Computed values

Formula; System; Functional; Remark; Result
aqueous cleavage of the Si-H bond of Si(BH3⁻)(SiH3)(OH)-H (a cluster model of silicon with boron) by HF; extra explicit waters: 3, etchant: 1 M, mechanism: associative; PBE0-D3(BJ)/SMD//B3LYP-D4; this method missed its lab check; "complexation free energy at 25 °C (reactant complex minus separated reactants) 17.2 kJ mol⁻¹; free energy of TS1 (Si–F formation with H transfer) relative to the isolated reactants at 25 °C 94.8 kJ mol⁻¹; free energy ΔG of the reaction intermediate referenced to infinitely separated reactants (adduct, 25 °C) 91.0 kJ mol⁻¹; Gibbs free energy of TS2 (Si–H cleavage and 3 H transfers) relative to the separated reactants at 25 °C 105.6 kJ mol⁻¹; ΔG of the product complex vs. separated reactants (25 °C) -69.5 kJ mol⁻¹"
low-density a-InGaZnO4 model with ρ = 5.53 g·cm⁻³; "In atom (neighbours O at 2.01, 2.06, 2.07 and 2.13 Å; nearest metal In at 3.18 Å; 3.41 Å from the defect) at an O vacancy (charge +1; the missing O was bonded to 1 In, 1 Ga and 1 Zn; nearest metals In at 2.3 Å, Zn at 2.3 Å, Ga at 2.6 Å, Zn at 3.2 Å and Zn at 3.4 Å)"; HSE06 on r2SCAN geometries; "not checked against measurements; a learned potential made the glass; it may ionize in a larger cell; this method's Ga and In couplings were 30 to 70% too small in two measured radicals; the isotropic part lacks core polarization"; "a_iso(¹¹⁵In) 132 MHz; ¹¹⁵In hyperfine interaction along the principal axis of weakest coupling 130 MHz; middle eigenvalue of the In-115 hyperfine matrix (ordered by magnitude) 131 MHz; principal ¹¹⁵In hyperfine coupling constant of greatest magnitude 135 MHz"
B2 LaIn; at the r2SCAN equilibrium geometry; r2SCAN+SOC + Boltzmann transport with a constant mean free path; "the same calculation in r2SCAN missed its lab check; the lattice has imaginary phonons at 295 K in one or more functionals; the mean Hall coefficient's sign depends on the scattering that is assumed"; ordinary Hall coefficient R0 in the weak-field limit at 295 K (negative for electron-like carriers) 4.55 ×10⁻¹⁰ m³/C
amorphous gallium zinc oxide with an atomic Ga:Zn ratio of 1:5; "O atom (bonded to 3 Zn; 3.82 Å from the defect) at interstitial H (charge -1; as a hydroxyl; nearest metals Zn at 2.4 Å, Zn at 2.4 Å, Zn at 2.6 Å, Zn at 2.6 Å and Zn at 2.7 Å)"; DFT (r2SCAN); "such values missed their lab check; a learned potential made the glass; metals trap two of the electrons, and in HSE06 such forms are almost never as stable as charge +1; includes a lasting rearrangement of the glass"; "C_Q(¹⁷O) 4.05 MHz; asymmetry parameter η of the electric field gradient tensor 0.70"
gas-phase dissociative ionization e⁻ + EtSH → CH3CHSH⁺ + H + 2 e⁻; parent molecule: ethanethiol; r2SCAN-D4//ωB97X-D3(BJ); not checked against measurements; thermochemical onset at 0 K 10.72 eV
O at the asymmetric 61.9° grain boundary (1 -5 5)/(-7 -1 1) (Σ17) in bcc Mo; lowest-energy structure located, 5.64 solutes per nm²; DFT (r2SCAN); a lower structure may exist; "min. O-Mo interatomic distance, d_min 2.03 Å; average net Bader charge per O solute atom -1.19 e; average Voronoi volume per O solute atom 11.7 Å³"
4H-carborundum; aluminum replacing silicon, 4H polytype, charge 0, spin 1/2, on the hexagonal site of Si, about C1 symmetry, nucleus: C with 4 Si at 1.88 to 1.90 Å, 3.01 Å from the atom with the most spin; hybrid DFT (HSE06); "the cell is far too small for this state; sensitive to the k-mesh; rough, as it's sensitive to the k-mesh"; "¹³C Fermi contact term a 4.39 MHz; b(¹³C) (where A∥ = a + 2b) 6.39 MHz"
single N-for-Al substitution in the terminating Al plane of Al3Ti(110); structural relaxation displaces nitrogen from the site; rev-vdW-DF2; this method missed its lab check on pure metals; "E_subst for N replacing Al, with μ(N) = E(NH3, gas) − (3/2)E(H2, gas) and μ(Al) = E(solid Al) per atom 1.10 eV; E_seg (vs. equivalent site 5.4 Å deep, negative when this site is preferred) -0.20 eV"
Cl_O in amorphous Ga-Zn oxide (Ga:Zn = 2:1); O site, originally CN = 3 with r(O–Ga) = 1.84, 1.86, 1.87 Å; hybrid DFT (HSE06); "a learned potential made the glass; not checked against measurements; one site in one model"; "reaction energy Er for occupying the vacant O site from ½Cl2 (charge state going from 0 to +1, electron chemical potential at the CBM, negative if downhill) -0.64 eV; reaction energy Er for occupying the vacant O site from ½Cl2 (charge state going from +2 to +1, electron chemical potential at the CBM, negative if downhill) -2.47 eV"
CH2CH* + O* → C2H2* + OH* on Cu(111); -; optB88-vdW//rev-vdW-DF2; not checked against measurements; ΔrE for separately adsorbed species -0.45 eV
NH2/H-terminated AlN(10-10) (one NH2 on each surface Al, one H on each surface N); "band of the antisymmetric C-H stretch of CH3 bonded to N (the higher in wavenumber of 2 such; 2 modes per cell) at the reacting site after the step N-H* + Hf(NEtMe)4 → N-Hf(NEtMe)3* + HNEtMe, cell area 0.9 nm²"; rev-vdW-DF2; "not checked against measurements; the product may have lower forms"; infrared band strength per cell for out-of-plane polarisation 2.1 km/mol
amorphous In-Ga-Zn oxide (In:Ga:Zn = 2:1:1); O atom (neighbours Ga at 1.94 Å (which has 4 O), Zn at 2.06 Å (5 O), In at 2.07 Å (6 O), In at 2.23 Å (5 O)), defect-free, quenched sample 4; DFT (r2SCAN); "not checked against measurements; a learned potential made the glass"; O 1s BE shift (initial state only) vs. mean O BE of the defect-free film 0.03 eV
unmodified ZrO2(-111) in the monoclinic phase; ordered monolayer of the phosphonic acid C4H11O3P (R-PO(OH)2 → RPO3H* + H*, R = butyl, H* on a surface anion), 2.25 × 10¹⁴ molecules/cm², 1 per cell; rev-vdW-DF2; "this kind of calculation missed its lab check; such changes were mostly too negative; protons moved, so the layer isn't quite the equation's product"; change in work function after coating, taken as the vacuum-level step with band bending neglected -1.04 eV
reactant complex (RC) for the ligand-exchange reaction MoCl5 + Zn(C2H5)2 → Mo(C2H5)Cl4 + Zn(C2H5)Cl in the gas phase; total electron spin 1/2; ωB97M-V//ωB97X-D3(BJ); not checked against measurements; 298 K enthalpy referenced to the isolated reactants -23.5 kJ mol⁻¹
a-SiCN:H with 21 at.% H (modeled as Si46N32C26H28); reaction Si-H + HF → Si-F + H2 of one molecule with one Si-H bond, for a single site chosen for its low-energy transition state, bond length 1.47 Å, the Si under attack bound to 1 H, 2 N and 1 C and the departing H to 1 Si; r2SCAN+rVV10; "the glass is a bond-switching model; other bonds change too; this glass's gap and easiest reactions may be those of defects; the highest of 3 saddles; the H passes by way of another atom; a higher saddle may lie on the way"; zero-point energy (ZPE) contribution to the transition state energy, referenced to the isolated molecule and the empty glass -0.02 eV
PF3 on Cl-precovered Rh(111) (6.0 Cl/nm²); surface cell area 1.01 nm²; r2SCAN+rVV10//rev-vdW-DF2; "the same calculation in rev-vdW-DF2 missed its lab check on clean surfaces; the slab's lower magnetic state isn't used"; "adsorption energy E_ads (negative = bound) -2.11 eV; ΔE_ads relative to the clean surface (positive = weaker adsorption) 0.16 eV"